germanium (No. 227), ordered alloy with lead at a site fraction x = 1/16 on the germanium sublattice, neutral Ge15Pb cell of symmetry F-43m, in shear on (111) along [11-2], other stresses relaxed / r2SCAN / separation of the germanium–lead neighbours most extended by the load when sheared to 0% strain 2.617 Å / separation of the germanium–lead neighbours most extended by the load when sheared to 1.4% strain 2.618 Å / separation of the germanium–lead neighbours most extended by the load when sheared to 3.5% strain 2.619 Å / separation of the germanium–lead neighbours most extended by the load when sheared to 7% strain 2.625 Å / separation of the germanium–lead neighbours most extended by the load when sheared to 10.5% strain 2.634 Å / separation of the germanium–lead neighbours most extended by the load when sheared to 14% strain 2.646 Å